r2SCAN gives an In atom (bonded to 5 O; 3.95 Å from the defect) at an O vacancy (charge 0; the missing O was bonded to 1 In, 1 Ga and 1 Zn; nearest metals In at 1.4 Å, Zn at 1.9 Å, Zn at 2.7 Å, Ga at 3.1 Å and In at 3.4 Å) in a-In–Ga–Zn–O with cation ratio In:Ga:Zn = 4:2:3 (remark: not checked against measurements; a learned potential made the glass; with the core hole its sign may differ) an initial-state contribution to the In 1s binding energy shift from the average over In atoms in the defect-free film of -0.24 eV and an initial-state In 1s core-level shift (CLS) from the same atom's binding energy in the pristine structure of 0.02 eV.
r2SCAN ΔSCF on r2SCAN+rVV10 geometries gives a Cl atom (bonded to Ir of the surface) of reacted WCl6 (split into Cl5W (on Ir and O) and Cl (on Ir)) on Ir(111)-(2×2)-O (θ = 1/4, fcc sites) (coverage 0.98 per nm²) (remark: not checked against measurements; other products may be lower) a chemical shift of the chlorine 2p3/2 binding energy relative to chlorine bonded to tungsten in WCl6 vapour, corrected by adding the work function of the adsorbate-free surface of -3.14 eV, an initial-state contribution to the Cl 2p3/2 core-level shift relative to Cl bonded to W in gas-phase WCl6, with the work function of the adsorbate-free surface added of -0.83 eV and a final-state contribution to the Cl 2p3/2 core-level shift relative to Cl bonded to W in gas-phase WCl6, with the work function of the adsorbate-free surface added of -2.31 eV.
RPBE predicts that the Ru(0001)/F/Ru(0001) sandwich (hcp Ru, 12.3 F atoms per nm²) (listed from the bottom up, close-packed rows parallel) (remark: the same calculation in r2SCAN missed its lab check; an idealized interface) has a W_sep,min of 0.78 J m-2.
one-shot HSE06 on r2SCAN+rVV10 orbitals and geometries gives a free-standing (001) film of 6 cation layers cut from polar orthorhombic (Pca21) Hf0.5Zr0.5O2 (polar axis c, Hf and Zr in alternate planes, 1×2 cell, with 1 × (F⁻ added on the positive face and O replaced by F on the negative face) per 53 Å² cell) (remark: not checked against measurements; the k-mesh can miss a band edge) an ionization energy (IE) of the surface toward which the polarization points of 8.43 eV, an ionization energy of the negative polar surface of 8.52 eV, an electron affinity χ of the positively poled surface of 3.69 eV, an electron affinity of the negative polar surface of 3.78 eV and a calculated band gap (counting any surface states) of 4.7 eV.
r2SCAN-D4/SMD//B3LYP-D4 gives the aqueous cleavage of the In-O bond of In(OH)2(H2O)-OIn(OH)2(H2O) (a cluster model of In2O3) by water (3 further explicit waters, in pure water, hydrolysis) (remark: this method missed its lab check; includes the metal's uptake of water; the metal may hold too few waters; forms with a further bridge, which can be much lower, were left out) a Gibbs free energy of the reactant complex relative to the separated reactants at 25 °C of -50.9 kJ mol⁻¹, a Gibbs energy of activation Δ‡G from separated reactants (indium–oxygen bond cleavage, T = 25 °C) of -12.9 kJ mol⁻¹ and a ΔG of the product complex vs. separated reactants (25 °C) of -16.2 kJ mol⁻¹.
optB88-vdW//rev-vdW-DF2 gives the reaction Zr(N(CH3)2)4* → Zr(CH3NCH2)(N(CH3)2)3* + H* on Si-terminated ZrSi2(021) (axes c < a < b) (remark: the same calculation in rev-vdW-DF2 missed its lab check) an activation energy from the adsorbed reactant of 1.05 eV and a TS energy vs. gas-phase reactant of -1.30 eV.
LAK on r2SCAN geometries gives a Zn atom (bonded to 4 O; to 5 O without the defect; 2.38 Å from the defect) at an O vacancy (charge 0; the missing O was bonded to 1 In and 3 Zn; nearest metals Zn at 1.7 Å, Zn at 1.9 Å, In at 2.2 Å, Zn at 2.4 Å and Zn at 3.1 Å) in amorphous indium zinc oxide with an atomic In:Zn ratio of 1:3 (remark: such values missed their lab check; a learned potential made the glass; it may ionize in a larger cell; the sign means little, as η is near 1) a C_Q (e²qQ/h) of ⁶⁷Zn of -23.8 MHz.
PW6B95-D3(BJ)//ωB97X-D3(BJ) predicts that the gas-phase reaction HfCl4 + Si(OH)(NH2)3 → Hf(OSi(NH2)3)Cl3 + HCl (second reactant: a molecular model of a silanol on nitride; surface modeled: silicon nitride) (remark: not checked against measurements; the new group bends back onto the metal, which a surface may not allow) has a molar reaction enthalpy Δ_rH at T = 298 K of -45.6 kJ mol⁻¹.
HSE06 + Boltzmann transport with a constant mean free path predicts that Rh5Si3 in Pbam (r2SCAN structure, axes c < a < b) (remark: the same calculation in r2SCAN missed its lab check) has an initial slope dρ_H/dB of the ordinary Hall resistivity for B ∥ a at 295 K (negative if electron-like) of 2.42 ×10⁻¹⁰ m³/C, an ordinary R_H (B ∥ b, B → 0, 295 K) of 1.97 ×10⁻¹⁰ m³/C, a low-field ordinary Hall coeff. (295 K, B ∥ c, n-type negative) of 0.006 ×10⁻¹⁰ m³/C and an orientationally averaged weak-field ordinary Hall coefficient at 295 K of 1.47 ×10⁻¹⁰ m³/C.
PBEsol on r2SCAN+rVV10 geometries gives (Sc, Li) co-doped rutile TiO2 (1 Ti-site Sc and 1 interstitial Li in 8 f.u.) (lowest arrangement found, stress-free, space group P1, the ideal rutile cell's axes a ≤ b) (remark: not checked against measurements) a site-averaged aa component of the O Born effective charge tensor of -2.72 e, an average Born effective charge of O along the b axis of -2.92 e, a Born effective charge along c averaged over all O ions of -3.46 e, a site-averaged aa component of the Li Born effective charge tensor of 0.94 e, an average Born effective charge of Li along the b axis of 1.09 e and a Born effective charge along c averaged over all Li ions of 0.90 e.
HSE06 on r2SCAN geometries gives an O atom (neighbours Zn at 1.89 Å (which has 3 O), Zn at 1.99 Å (4 O), In at 2.22 Å (4 O), In at 2.35 Å (6 O); 2.11 Å from the defect) at an O vacancy holding one H (charge 0; as H on metal; the missing O was bonded to 2 In and 2 Zn; nearest metals In at 1.9 Å, In at 2.2 Å, Zn at 2.3 Å, Zn at 2.5 Å and In at 3.5 Å) in amorphous In-Ga-Zn oxide (In:Ga:Zn = 1:1:4) (remark: not checked against measurements; a learned potential made the glass; it may ionize in a larger cell; this form is never the stable one in HSE06) an A_iso(¹⁷O) of -42.5 MHz, a principal value of A(¹⁷O) with the smallest magnitude of -30.3 MHz, an intermediate-magnitude principal component of the oxygen-17 hyperfine interaction of -30.6 MHz and a largest-magnitude principal value of the ¹⁷O hyperfine tensor of -66.6 MHz.
r2SCAN + Landauer transport predicts that the Ti-terminated C49 TiSi2(010) / 8 O atoms per nm² / Si2-terminated C49 TiSi2(010) junction (listed from the bottom up, close-packed rows parallel) (remark: this method missed its lab check on sharp joins of pure metals; an idealized interface; may not be converged; a lower structure may exist) has a specific resistance of 12.3 fΩ m², a mean electron reflection probability of 72.5 % and a Landauer conductance per unit cross-sectional area of 0.05902 ×10¹⁵ S/m².